Simulation summary

Crystal	Space group	Case	Method	Result
PtCo₂NiB₂ (platinum cobalt nickel boride)	Cm, monoclinic	at the lattice parameters of MnCo₂NiB₂	DFT-PBEsol	DOS near EF (about ±0.2 eV) 0.706 states/eV per atom; spin polarization around the Fermi energy 4.92 %; highest spin magnetic moment among all atomic sites 0.462 μB
HfTi3Si4	Pm	+2% biaxial strain in the (001) plane	rSCAN	DOS near EF (about ±0.2 eV) 0.280 states/eV per atom
B2 cobalt aluminide	Pm3̄m, cubic	-	DFT-PBEsol	DOS near EF (about ±0.2 eV) 0.452 states/eV per atom; average vF 3.039 10⁵ m/s
CuO (cupric oxide)	P4₂/mmc, tetragonal	-0.8% (001) biaxial strain	DFT-r2SCAN	DOS near EF (about ±0.2 eV) 0.543 states/eV per atom; average vF 3.055 10⁵ m/s; total energy per atom referenced to zero strain 1.027 meV/atom; mean in-plane stress σ∥ (positive = tensile) -1.621 GPa